{"formula": "initially bare InP(110), after adsorbing 4.1 HBr per nm²", "case": "1.47 nm² cell", "xc": "r2SCAN+rVV10", "remark": "this method missed its lab check on level shifts", "energy of the highest occupied electronic state in the slab's upper half, with the vacuum level at zero [eV]": -6.53, "LUMO energy of the top half of the slab with respect to the vacuum level [eV]": -4.95}
{"formula": "TiO2(110) (rutile, initially clean) + 5.2 HCl(ads) per nm²", "case": "1.15 nm² surface cell", "xc": "r2SCAN+rVV10", "remark": "a rebuilt layer, which a real surface needn't reach; sensitive to the slab's thickness", "energy of the highest occupied electronic state in the slab's upper half, with the vacuum level at zero [eV]": -7.60, "LUMO energy of the top half of the slab with respect to the vacuum level [eV]": -5.52}
{"formula": "Si(110), with one H on each top Si atom, after replacing 4.8 H per nm² by F", "case": "1.25 nm² cell", "xc": "r2SCAN+rVV10", "remark": "this method missed its lab check on level shifts", "energy of the highest occupied electronic state in the slab's upper half, with the vacuum level at zero [eV]": -5.63, "LUMO energy of the top half of the slab with respect to the vacuum level [eV]": -4.43}
{"formula": "a rearranged form of amorphous SiO2 with F, after replacing 2.1 O per nm² by 2 F each", "case": "1.45 nm² cell", "xc": "r2SCAN+rVV10", "remark": "one patch of a glass that a learned potential made", "energy of the highest occupied electronic state in the slab's upper half, with the vacuum level at zero [eV]": -9.36, "LUMO energy of the top half of the slab with respect to the vacuum level [eV]": -2.47}
{"formula": "F/NH-terminated β-Si3N4(0001) (6.0 F/nm², 6.0 NH/nm²) after adsorption of 2.7 HF/nm²", "case": "1.50 nm² surface cell", "xc": "r2SCAN+rVV10", "remark": "a rebuilt layer, which a real surface needn't reach", "energy of the highest occupied electronic state in the slab's upper half, with the vacuum level at zero [eV]": -6.23, "LUMO energy of the top half of the slab with respect to the vacuum level [eV]": -1.09}
{"formula": "hydroxylated monoclinic HfO2(001), with 7.6 bridging OH per nm², after replacing 5.7 OH per nm² by Br", "case": "1.05 nm² cell", "xc": "r2SCAN+rVV10", "energy of the highest occupied electronic state in the slab's upper half, with the vacuum level at zero [eV]": -7.18, "LUMO energy of the top half of the slab with respect to the vacuum level [eV]": -3.80}
{"formula": "initially bare Si0.5Ge0.5(100), with buckled dimers (p(2×2)), after adsorbing 9.8 Br per nm²", "case": "1.23 nm² surface cell", "xc": "HSE06//r2SCAN+rVV10", "remark": "a rebuilt layer, which a real surface needn't reach; one random arrangement of the alloy; r2SCAN+rVV10 missed its lab check on level shifts", "energy of the highest occupied electronic state in the slab's upper half, with the vacuum level at zero [eV]": -5.54, "LUMO energy of the top half of the slab with respect to the vacuum level [eV]": -4.11}
{"formula": "a rearranged form of amorphous Al2O3 with OH, after adsorbing 7.2 HCl per nm²", "case": "1.11 nm² cell", "xc": "HSE06//r2SCAN+rVV10", "remark": "a rebuilt layer, which a real surface needn't reach; one patch of a glass that a learned potential made", "energy of the highest occupied electronic state in the slab's upper half, with the vacuum level at zero [eV]": -8.59, "LUMO energy of the top half of the slab with respect to the vacuum level [eV]": -2.37}